Computed values

N on S's site in GeAsS [Pnna] was studied in HSE06, where its acceptor ionization energy (-1/0) equals 0.96 eV and its (-1/0) level's depth below the conduction band minimum equals 1.63 eV.
The point defect Sc_Mg in alpha-Mg3Sb2 (at (0, 0, 0), Wyckoff 1a) was studied in r2SCAN+rVV10 with HSE06 band edges, where its (0/+1) level relative to the valence band maximum equals 0.57 eV and its donor ionization energy (0/+1) equals 0.06 eV.
The point defect V_Br in K2(OH)Br [P21/m, #11] was studied in HSE06, where its (0/+1) level relative to the valence band maximum equals 4.09 eV and its donor ionization energy (0/+1) equals 1.08 eV.
The point defect Cs_Na in CsNaTiO3 [Cmcm, #63] was studied in r2SCAN with HSE06 band edges, where its (0/+1) level relative to the valence band maximum equals 0.84 eV and its donor ionization energy (0/+1) equals 4.33 eV.
The point defect Ba_i in BaAgP3O9 [P212121, #19] was studied in HSE06 (remark: further charges may be stable), where its (+1/+2) level relative to the valence band maximum equals 3.33 eV, its (+1/+2) level's depth below the conduction band minimum equals 1.80 eV, its (0/+1) level relative to the valence band maximum equals 3.73 eV and its donor ionization energy (0/+1) equals 1.40 eV.
Within r2SCAN with HSE06 band edges, the point defect Sb_Ge in Mg2SnGeP4 [I-4, #82] is found to have a (0/+1) level relative to the valence band maximum of 1.63 eV, a donor ionization energy (0/+1) of 0.65 eV, an acceptor ionization energy (-1/0) of 2.00 eV and a (-1/0) level's depth below the conduction band minimum of 0.27 eV.
The point defect Li_i in Sc2(CN2)3 [R-3c, #167] was studied in r2SCAN with HSE06 band edges (remark: further charges may be stable), where its (0/+1) level relative to the valence band maximum equals 4.06 eV and its donor ionization energy (0/+1) equals 0.61 eV.
The point defect Co_Ge in Ge8Se7S [P-1, #2] (Wyckoff 2i, at 0.33 0.73 0.63 in direct coordinates) was studied in r2SCAN+rVV10 with HSE06 band edges, where its acceptor ionization energy (-1/0) equals 0.67 eV and its (-1/0) level's depth below the conduction band minimum equals 0.74 eV.
Within HSE06, Li_Ga-S_O in β-Ga2O3 is found to have a (0/+2) level relative to the valence band maximum of 2.44 eV, a (0/+2) level's depth below the conduction band minimum of 1.74 eV, a (-2/0) level relative to the valence band maximum of 2.54 eV and a (-2/0) level's depth below the conduction band minimum of 1.65 eV.
Within r²SCAN, W on Hf's site in HfZrO4 [Pc] (an ordered alloy) is found to have a (+1/+2) level relative to the valence band maximum of 2.46 eV, a (0/+1) level relative to the valence band maximum of 2.77 eV and an acceptor ionization energy (-1/0) of 4.02 eV.
The point defect V_In in cubic InP [F-43m, #216] was studied in HSE06 (remark: v_In(0) can rearrange into a lower defect; the host may rearrange around v_In(0); v_In can rearrange into a lower defect), where its acceptor ionization energy (-1/0) equals 0.62 eV and its (-1/0) level's depth below the conduction band minimum equals 0.73 eV.
Within DD-RSH-CAM, Sr vacancy in Sr2GaSiP [P21/m] (site 2e at 0.18 0.25 0.4) (remark: further charges may be stable) is found to have a (0/+2) level relative to the valence band maximum of 0.02 eV, a (0/+2) level's depth below the conduction band minimum of 0.41 eV, a (-2/0) level relative to the valence band maximum of 0.36 eV and a (-2/0) level's depth below the conduction band minimum of 0.06 eV.